| compound | space group | system | theory | ionization potential [eV] |
|---|---|---|---|---|
| ordered Sn0.25Si0.75 | #31 | (100) facet, 8.1 Å film, hydrogen-capped | rVV10 | 4.82 |
| Li2TeO3 | #15 | 2D sheet, 1 layer | PBE+D3 | 5.43 |